formula; symmetry; case; functional; remark; E_vac − EF [eV]
Sr4Sb2O(100); No. 107; film 7.4 angstroms in thickness; AM05; -; 2.22
Mg2YAs2; P-3m1; (11-20) surface, 10.7 Å film; HSEsol; -; 3.34
ScPd; Cmcm; (010) surface, 9.8 Å film; DFT (PBEsol); -; 3.47
PdAu; -; (100) film, about 9 Å thick ({0001} on the underlying hexagonal axes), with Cu for the outermost Au; HSE06 hybrid DFT; -; 4.90
W3Ta4Ti4(110); No. 12; film 13.4 angstroms in thickness; DFT (PBEsol); -; 4.40
WTaS3Te; No. 8; two-dimensional (2D) nanosheet, number of layers: 1; optB88-vdW; doubtful; 5.70
MgLaAu2Zn2; P-3m1; (10-10) surface, 3.9 Å film; DFT (PBEsol); -; 4.15
Cu2Au3(110); No. 139; film 4.0 angstroms in thickness; BEEF-vdW; -; 5.28
Pd2Ca3As4(001); No. 12; film 16.1 angstroms in thickness; r2SCAN+SOC; -; 4.23
Ru4MoHf5(110); No. 123; film 4.5 angstroms in thickness; r2SCAN+D3(BJ)-ATM; -; 4.00
ZnNi2Sc2; -; film with its surfaces parallel to the (010) planes, with a thickness of about 8 Å, orientation given in the ordered crystal's own axes; HISS; -; 3.34
Cr2Zr2HfN5(010); No. 12; film 8.9 angstroms in thickness; HSE06 hybrid DFT; -; 2.36
MoTi3N2(100); No. 12; film 8.5 angstroms in thickness; r2SCAN+SOC; -; 3.29
Cu3Ir(10-10); No. 194; film 9.0 angstroms in thickness; optB88-vdW; -; 5.12
Co5Ru2(10-11); No. 166; film 11.0 angstroms in thickness; DFT (PBEsol); -; 4.77
MgCuAs; P63mc; (10-10) surface, 10.6 Å film; r2SCAN meta-GGA; doubtful; 4.44
ZrTiAg; -; (101) film, about 10 Å thick; BEEF-vdW; -; 3.97
NiTiHf2(110); No. 123; film 4.4 angstroms in thickness; SG4; -; 3.81
AuNiBi2; P-3m1; (10-10) surface, 7.5 Å film; r2SCAN meta-GGA; -; 4.33
MoWTa2(110); No. 123; film 4.5 angstroms in thickness; r2SCAN meta-GGA; -; 4.65
Mo2WNb(100); No. 71; film 11.1 angstroms in thickness; r2SCAN meta-GGA; -; 4.03
V2Pt; I4/mmm; (001) surface, 11.8 Å film; HSE06 hybrid DFT; -; 4.59
Y2Au2Sn; P42/mnm; (101) surface, 10.7 Å film; r2SCAN+rVV10; -; 3.66
Cr2W; -; film with its surfaces parallel to the (001) planes, ~13 Å thick; r2SCAN+SOC; doubtful; 3.81
NiHfSc(001); No. 62; film 3.8 angstroms in thickness; r2SCAN meta-GGA; -; 2.81
SnPtSc2(110); No. 123; film 6.9 angstroms in thickness; r2SCAN meta-GGA; -; 3.76
UAs(001); No. 225; film 14.2 angstroms in thickness; rVV10; -; 3.84
AlGa2Ni2; -; film with its surfaces parallel to the (11-20) planes, ~8 Å thick, indexed on the ordered crystal's axes, outermost Al replaced by Si; r2SCAN meta-GGA; -; 4.90
Au2Ni4Si7; -; film with its surfaces parallel to the (001) planes, ~8 Å thick; TM; -; 5.02
V2NAs(11-20); No. 194; film 6.1 angstroms in thickness; r2SCAN meta-GGA; -; 4.54
SnCuCa(10-10); No. 189; film 6.4 angstroms in thickness; HSE06 hybrid DFT; -; 2.89
RuU2C2(001); No. 139; film 6.2 angstroms in thickness; DFT (PBEsol); -; 3.24